[transition-state theory on rev-vdW-DF2//r2SCAN+rVV10] bare Ru(0001), reaction [C4H9S]* + CoCp2 → C5H5* + [C4H9S]Co(C5H5) (CoCp2 = bis(cyclopentadienyl)cobalt) at a full inhibitor layer of butanethiol (bound by BuSH → C4H9S* + ½ H2; 5.7 per nm²), 1.57 nm² cell, gas at 10 Pa (remark: not checked against measurements; from a constrained structure, not a true saddle; the final products' energy is unknown; with estimated vibrations): log10 of the net rate per site in s⁻¹, ignoring competing reactions (150 °C) = -68.8, log10 of the net rate per site in s⁻¹, ignoring competing reactions (250 °C) = -55.8, log10 of the net rate per site in s⁻¹, ignoring competing reactions (350 °C) = -46.9
[transition-state theory on optB88-vdW//r2SCAN+rVV10] clean W(110) surface, reaction [C5H14NSi]* + Si2Cl6 → Cl* + [C5H14NSi]Si(SiCl3)Cl2* at a full inhibitor layer of (dimethylamino)trimethylsilane (bound by SiMe3(NMe2) → SiC5H14N* + ½ H2; 2.0 per nm²), 1.48 nm² slab cell, gas phase at 10 Pa (remark: not checked against measurements; an unconfirmed saddle; the product can fall back, so it assumes a further step that takes 1 s; with estimated vibrations): log10 of the net rate per site in s⁻¹, ignoring competing reactions (250 °C) = -12.5, log10 of the net rate per site in s⁻¹, ignoring competing reactions (400 °C) = -13.0, log10 of the net rate per site in s⁻¹, ignoring competing reactions (550 °C) = -13.2
[transition-state theory on rev-vdW-DF2//r2SCAN+rVV10] clean Cu(111) surface, reaction HfCp2Me2 → HfC11H13* + CH3* (HfCp2Me2 = bis(cyclopentadienyl)dimethylhafnium) at a full inhibitor layer of aniline (bound by aniline → C6H6N* + ½ H2; 5.4 per nm²), less one molecule per cell,, 1.48 nm² slab cell, gas phase at 10 Pa (remark: not checked against measurements; a surface atom is drawn up, over an unknown barrier; from a constrained structure, not a true saddle; the final products' energy is unknown; with estimated vibrations): log10 of the net rate per site in s⁻¹, ignoring competing reactions (150 °C) = -51.1, log10 of the net rate per site in s⁻¹, ignoring competing reactions (250 °C) = -41.7, log10 of the net rate per site in s⁻¹, ignoring competing reactions (350 °C) = -35.3
[rev-vdW-DF2//r2SCAN+rVV10] amorphous HfO2 slab terminated by 6.7 F per nm², reaction MoCl5 → MoCl4* + Cl* at a full inhibitor layer of butanethiol (bound by BuSH + F* → C4H9S* + HF; 4.2 per nm²), supercell area of 1.19 nm² (remark: not checked against measurements; one patch of a glass that a learned potential made; the slab has a lower form): reaction energy (from the separated reactants to the adsorbed products) = -1.18 eV
[transition-state theory on HSE06-D3(BJ)//r2SCAN+rVV10] Co native oxide surface model: wurtzite CoO(0001), 5.7 OH/nm², all bridging, reaction C6H11O* + H2O → C6H12O + OH* at a full inhibitor layer of 3-hexyne (bound by hexyne + H* → C6H11*; 2.8 per nm²), 1.40 nm² slab cell, gas phase at 10 Pa (remark: r2SCAN+rVV10 missed its lab check on layers' densities and losses; a higher saddle may lie on the way; includes a rearrangement of the surface; the top comes before the co-reactant splits): log10 of the net rate per site in s⁻¹, ignoring competing reactions (150 °C) = -6.1, log10 of the net rate per site in s⁻¹, ignoring competing reactions (250 °C) = -4.8, log10 of the net rate per site in s⁻¹, ignoring competing reactions (350 °C) = -3.9, log10 of the net rate per site in s⁻¹, ignoring competing reactions (450 °C) = -3.2
[r2SCAN+rVV10] clean (100)-oriented TiN surface, reaction [C6H6N]* + ZrCl4 → Cl* + [C6H6N]ZrCl3 at a full inhibitor layer of aniline (bound by aniline → C6H6N* + ½ H2; 4.5 per nm²), less one molecule per cell,, supercell area of 1.78 nm² (remark: not checked against measurements; in the adsorbed product the ligand only bridges to the surface; its electronic state is in doubt): reaction energy (from the separated reactants to the adsorbed products) = -1.21 eV
[rev-vdW-DF2//r2SCAN+rVV10] alpha-cristobalite SiO2(101) with 4.9 surface OCH3 sites/nm², reaction OMe* + MoOCl4 → MoOCl4(OMe)* (bound by one of its O in the place of that OMe), supercell area of 1.63 nm² (remark: not checked against measurements): reaction energy (from the separated reactants to the adsorbed products) = -0.38 eV
[HSE06-D3(BJ)//r2SCAN+rVV10] Cl/NH-terminated β-Si3N4(0001) (6.0 Cl nm⁻², 6.0 NH nm⁻²), tricarbonyl(2,3-dimethylbutadiene)ruthenium adsorbed, supercell area of 1.50 nm² (remark: not checked against measurements): molecular adsorption energy (negative if bound) = -0.53 eV
[transition-state theory on rev-vdW-DF2//r2SCAN+rVV10] adsorbate-free amorphous Al2O3, reaction [C6H5N]H* + Ru(EtCp)2 → [C6H5N]Ru(EtCp)* + EtCpH (Ru(EtCp)2 = bis(ethylcyclopentadienyl)ruthenium) at a full inhibitor layer of aniline (bound by aniline → C6H6N* + H*; 2.7 per nm²), less one molecule per cell,, 1.11 nm² slab cell, gas phase at 10 Pa (remark: not checked against measurements; crowded by its periodic images; one patch of a glass that a learned potential made; with estimated vibrations): log10 of the net rate per site in s⁻¹, ignoring competing reactions (150 °C) = -30.6, log10 of the net rate per site in s⁻¹, ignoring competing reactions (250 °C) = -24.9, log10 of the net rate per site in s⁻¹, ignoring competing reactions (350 °C) = -21.0
[rev-vdW-DF2//r2SCAN+rVV10] bare cubic TaN(100), distorted, reaction Mo(cht)(CO)3 → Mo(cht)(CO)2* + CO* (Mo(cht)(CO)3 = tricarbonyl(cycloheptatriene)molybdenum), 1.54 nm² cell (remark: r2SCAN+rVV10 missed its lab check on barriers; a structure isn't fully relaxed; its electronic state is in doubt; the adsorbed molecule has a nearly broken bond; the ideal slab's distortion is peculiar to this cell): activation barrier (from the adsorbed state) = 1.75 eV
[transition-state theory on rev-vdW-DF2//r2SCAN+rVV10] a-Ta2O5:OH (4.7 per nm²) with Mo(cht)(CO)2* from the Mo(cht)(CO)3 → Mo(cht)(CO)2* + CO step, reaction Mo(cht)(CO)2* + H2 → MoH(CO)2(cht·H)* (with further changes of bonds), 1.27 nm² slab cell, gas phase at 10 Pa (remark: not checked against measurements; a higher saddle may lie on the way; one patch of a glass that a learned potential made; other bonds change too; the slab has a lower form): log10 of the rate constant of the reaction from the adsorbed state in s⁻¹ (250 °C) = -3.9